{"formula": "Ta4N5", "sg": "No. 87", "case": "H at a vacancy trap on the Ta sublattice", "xc": "r2SCAN+rVV10 on rescaled r2SCAN geometries", "remark": "not checked against measurements", "log₁₀ cv for 50% H trapping at 100 °C (cv in vacancies per host atom)": -16.6, "log₁₀ cv for 50% H trapping at 400 °C (cv in vacancies per host atom)": -9.4, "log₁₀ cv for 50% H trapping at 800 °C (cv in vacancies per host atom)": -6.1}